PBEsol+DMFT at 600 K with a fixed double counting run on intermetallic V4Pd5Cu in No. 83, double counting: fixed, bands: pbesol, kelvin: 600 finished: magnetic ions' share of the states at the poorer edge of the gap by DMFT, taken as 0 if there is no gap or a wide band sets it = 0.00 %
PBEsol+DMFT at 600 K with a fixed double counting run on magnesium niobium vanadium nitride (Mg2Nb3VN6) in No. 193, double counting: fixed, bands: pbesol, kelvin: 600 finished: magnetic ions' share of the states at the poorer edge of the gap by DMFT, taken as 0 if there is no gap or a wide band sets it = 0.00 %
r2SCAN+DMFT at 600 K with a fixed double counting run on iron nickel germanide (FeNi3Ge4) in No. 146, double counting: fixed, bands: r2scan, kelvin: 600 finished: magnetic ions' share of the states at the poorer edge of the gap by DMFT, taken as 0 if there is no gap or a wide band sets it = 0.00 %
PBEsol+DMFT at 600 K with a fixed double counting run on kagome metal Bi5Ti3Cs, double counting: fixed, kelvin: 600 finished: magnetic ions' share of the states at the poorer edge of the gap by DMFT, taken as 0 if there is no gap or a wide band sets it = 0.00 %
PBEsol+DMFT at 600 K run on magnesium manganese oxide (Mg3Mn2O5) in No. 139 finished: magnetic ions' share of the states at the poorer edge of the gap by DMFT, taken as 0 if there is no gap or a wide band sets it = 0.00 %
r2SCAN+DMFT at 600 K with a fixed double counting run on Fe4Mo4GeSi3 in No. 6, double counting: fixed, bands: r2scan, kelvin: 600 finished: magnetic ions' share of the states at the poorer edge of the gap by DMFT, taken as 0 if there is no gap or a wide band sets it = 0.00 %
PBEsol+DMFT at 600 K run on orthorhombic La2CoO4 in Cmce finished: magnetic ions' share of the states at the poorer edge of the gap by DMFT, taken as 0 if there is no gap or a wide band sets it = 0.00 %
r2SCAN+DMFT at 600 K with J = 0.64 eV and a fixed double counting run on Fe3Mn3Si2B in No. 189, j: 0.64, double counting: fixed, bands: r2scan, kelvin: 600 finished: magnetic ions' share of the states at the poorer edge of the gap by DMFT, taken as 0 if there is no gap or a wide band sets it = 0.00 %
PBEsol+DMFT at 600 K with a fixed double counting run on intermetallic WMo in No. 227 finished: magnetic ions' share of the states at the poorer edge of the gap by DMFT, taken as 0 if there is no gap or a wide band sets it = 0.00 %
PBEsol+DMFT at 300 K with a fixed double counting run on intermetallic Ti11CrGa6 in No. 189, double counting: fixed, bands: pbesol, kelvin: 300 finished: magnetic ions' share of the states at the poorer edge of the gap by DMFT, taken as 0 if there is no gap or a wide band sets it = 0.00 %
r2SCAN+DMFT at 600 K with a fixed double counting run on zirconium manganese silicide (Zr2Mn3Si) in No. 194, double counting: fixed, bands: r2scan, kelvin: 600 finished: magnetic ions' share of the states at the poorer edge of the gap by DMFT, taken as 0 if there is no gap or a wide band sets it = 0.00 %
r2SCAN+DMFT at 600 K with a fixed double counting run on palladium boride (Pd3B) in No. 62 finished: magnetic ions' share of the states at the poorer edge of the gap by DMFT, taken as 0 if there is no gap or a wide band sets it = 0.00 %